Simulation summary

compound & case & method & remark & Y effective coordination number & maximum displacement of yttrium atoms from their ideal sites [angstrom] & maximum displacement of oxygen atoms from their ideal sites [angstrom] & maximum displacement of chlorine atoms from their ideal sites [angstrom] \\
\hline
(Y + Cl)-doped rutile TiO2 (16-f.u. cell, 1 Ti replaced with Y, 1 O replaced with Cl) & lowest-energy configuration found, relaxed to zero stress, space group Cm & r²SCAN+rVV10 & not checked against measurements; the rutile cell can't hold a distortion that may lower it & 5.9 & 0.17 & 0.33 & 0.10 \\